CoTa3B3 (130) surface in Cmcm by r²SCAN => surface energy 3.36 J/m2
WFe3O6 in Ia-3 by r2SCAN+U => bulk modulus 207 GPa
Ga4CoLi11 in P-43m by r²SCAN (remark: the magnetic order is undecided) => net magnetic moment 0.11 μB/atom
Os3Pt2O7 in Pnma by r²SCAN => volume 11.6 Å³/atom
AlTiNS2 in Cm by r2SCAN+rVV10 => net magnetic moment 0.00 μB/atom
Ba3FeTiN4 in C2/m by r²SCAN => largest atomic moment 2.54 μB, magnetisation 0.00 T, lead of parallel spins over the best other order -349 meV per magnetic atom
Sn2TeS2 in R-3m by rev-vdW-DF2 => formation energy -0.28 eV/atom
VNa7O6 in P42/nnm by r²SCAN => net magnetic moment 0.00 μB/atom